According to r2SCAN, CaPb3Cu4As4F4 (I4mm) has a theoretical band gap of 0.00 eV.
At the HSE06 level, HfZrZn4 (Immm) (remark: doubtful: it includes the strain energy of another functional's geometry) shows a formation energy of -0.26 eV per atom.
At the MACE-MPA-0 (machine-learned potential) level, tetragonal Ba4PBiO (I4mm) shows a lowest optical phonon at the zone centre (negative if imaginary) of 31.83 cm⁻¹.
According to DSH, scandium incorporated on the zinc sublattice in zinc telluride (1 in every 16 substituted) (remark: doubtful) has a net spin moment of the cell of 1 μB.
According to LDA, monoclinic Ge8S3Se4Te (Pm) has a theoretical widest gap near the Fermi level of 0.791 eV and a theoretical gap between filled and empty levels of 0.791 eV.
According to HSE06, Al5Se8 (F-43m) has a theoretical band gap of 0.00 eV.
At the PBEsol level, cubic ScPtAgIn (110) (F-43m) (11.6 Å thin film) shows a work function of 4.17 eV.
At the HISS level, orthorhombic MgScPt (001) (Pnma) (8.3 Å thin film) shows a work function of 3.36 eV.
According to SevenNet-l3i5 (machine-learned potential), the (001) surface of YNi4P2 (P42/mnm) (5.3 Å film) has a surface energy of 1.58 J/m².
At the PBEsol level, a neutral palladium vacancy (site 3 of 3) in orthorhombic Pd5Au2Ag (Pbam) (32-atom simulation cell) shows a density of states within about 0.4 eV of the Fermi level of 1.135 states/eV per atom.
According to PBEsol+DMFT, cubic Pd7Cu (Fm-3m) has a largest lasting moment of a d shell in the paramagnet of 0.109 μB and a largest instantaneous moment of a d shell of 0.703 μB.
According to PBEsol, cubic cadmium monoxide (001) (Fm-3m) (11.8 Å thin film) (remark: doubtful) has a work function of 4.97 eV.